At the transition-state theory on optB88-vdW//r²SCAN+rVV10 level, the reaction [C6H6N]* + Hf(OiPr)4 → OiPr* + [C6H6N]Hf(OiPr)3 (Hf(OiPr)4 = tetraisopropoxohafnium) at a full inhibitor layer of aniline (bound by aniline + OH* → C6H6N* + H2O; 4.2 per nm²) on amorphous HfO2 with 6.7 OH per nm² (1.19 nm² cell, gas at 10 Pa) (remark: not checked against measurements; crowded by its periodic images; from a constrained structure, not a true saddle; one patch of a glass that a learned potential made; with estimated vibrations) shows an E_a(from adsorbed state, 250 °C) in the Arrhenius rate law of 1.66 eV and a log10 of the surface reaction rate constant relative to the adsorbed state, k in s⁻¹, T = 250 °C of -5.1.